Calculated properties

DFT (r2SCAN) predicts that C15 ZrCo2 has a density of states within about 0.4 eV of the Fermi level of 1.192 states/eV per atom.
DFT-PBE gives a bismuth substitutional on germanium in Sn2CGe (P3m1, #156) (1 in 9) a density of states within about 0.4 eV of the Fermi level of 0.274 states/eV per atom.
optB88-vdW gives Zr substituting for W in WMoN2 (Pmm2) (1 in 8) a density of states within about 0.4 eV of the Fermi level of 0.509 states/eV per atom.
DFT-PBE predicts that SnGe3Sb4 (P-3m1, #164) has a density of states within about 0.4 eV of the Fermi level of 0.492 states/eV per atom.
r2SCAN+D3(BJ) predicts that WMo3Te8 (Pm, #6) has a density of states within about 0.4 eV of the Fermi level of 0.274 states/eV per atom.
DFT (r2SCAN) predicts that a (11-20) slab of VSe (vanadium(II) selenide) (about 7 Å thick, with S for the outermost Se) has a density of states within about 0.4 eV of the Fermi level of 0.631 states/eV per atom, a spin polarisation near the Fermi level of 41.59 % and a largest spin moment on one atom of 2.397 μB.
DFT-PBEsol predicts that the neutral titanium vacancy in TiNb2Mo4 (Cm, #8) (28-atom cell) has a density of states within about 0.4 eV of the Fermi level of 0.844 states/eV per atom.
DFT-PBE gives TiMo3N4 (P63/mmc) a density of states within about 0.4 eV of the Fermi level of 0.469 states/eV per atom.
WC predicts that a niobium substitutional on rhenium in BaReO3 (Pm-3m, #221) (12.5% Nb) has a density of states within about 0.4 eV of the Fermi level of 0.503 states/eV per atom.
PBE+D3 gives a gallium substitutional on tin (12-fold site) in Ag3Cd3Sn2 (Pmm2, #25) (12.5% Ga) a density of states within about 0.4 eV of the Fermi level of 0.311 states/eV per atom.
TPSS predicts that a bromine substitutional on sulfur (next to 3 W) in NbWS4 (P-6m2, #187) (1 in 16) has a density of states within about 0.4 eV of the Fermi level of 0.350 states/eV per atom.
DFT (LDA) predicts that a germanium substitutional on arsenic in In3NPAs (P3m1, #156) (1 in 9) has a density of states within about 0.4 eV of the Fermi level of 0.127 states/eV per atom.